## Ti2NiSn in Ama2, (1 0 0) surface, film 9.1 angstroms in thickness
PBE results
total DOS at the Fermi energy: 1.071 states/eV per atom

## rock-salt NbC in Fm-3m, (1 1 0) surface, film 14.3 angstroms in thickness
PBE results
total DOS at the Fermi energy: 0.429 states/eV per atom

## ScNbC2 in R-3m, (11-20) surface, film 6.4 angstroms in thickness
rev-vdW-DF2 results
total DOS at the Fermi energy: 0.165 states/eV per atom

## WVS4 in Pmmn, sheet, 2 layers
PBE+SOC results
total DOS at the Fermi energy: 0.491 states/eV per atom

## ordered Ta0.5Nb0.5C in P-6m2
PBE results
total DOS at the Fermi energy: 0.440 states/eV per atom
average Fermi velocity: 6.191 10⁵ m/s

## TaSnSe4 in P2/m, sheet, 2 layers
r²SCAN+rVV10 results
total DOS at the Fermi energy: 0.423 states/eV per atom

## HgPb2Sn in Cm, (0 1 0) surface, film 6.8 angstroms in thickness
PBE results
remark: doubtful
total DOS at the Fermi energy: 0.377 states/eV per atom

## δ′-Ti2N, (0 0 1) surface, film 8.8 angstroms in thickness
PBEsol results
total DOS at the Fermi energy: 0.511 states/eV per atom